rVV10 gives Hf5ZrS3 in R3 a density of states within about 0.2 eV of the Fermi level of 0.287 states/eV per atom.

r²SCAN+D4 gives C2H4N2S2 in P21/c (at 2 GPa) a volume of 10.9 Å³/atom.

DFT-PBEsol predicts that Nb11W in Immm (uniaxial strain ∥ [010]: -1.5%) has a volume of 17.3 Å³/atom.

TASK gives C10H10CuN2S8 in P-1 a calculated band gap of 0.00 eV.

MN15 predicts that BaAs2F8 in C2/m has a calculated band gap of 7.73 eV.

DFT-PBEsol gives Zr2PdNi3In2 in P-4m2 a density of states within about 0.2 eV of the Fermi level of 0.747 states/eV per atom, a shear modulus (Hill average) of 51.47 GPa, a Young's modulus (Hill average) of 139.2 GPa, an elastic constant C11 of 236.9 GPa, an elastic constant C12 of 95.96 GPa and an elastic constant C13 of 136.2 GPa.

hybrid DFT (HSE06) predicts that ordered Ba0.5Sr0.5Se0.75Te0.25 in I4/mmm (at 2 GPa) has a change in volume of -4.662 %.

DFT-PBEsol gives Mg2Cd5S5Se2 in R3m a volume of 19.8 Å³/atom.